First-principles data

## Ca2TaPt3Ge4 (C222), Sb substituting for Ge (site 3 of 3), 1 in 12
DFT-PBEsol results
substitution energy E<sub>sub</sub>: 0.33 eV

## tetragonal Ga<sub>2</sub>SbBi (P-4m2), Ge at the Bi position (GeBi), 1/8 substitution
mBEEF results
remark: doubtful: it includes the strain energy of another functional's geometry
substitution energy E<sub>sub</sub>: 0.11 eV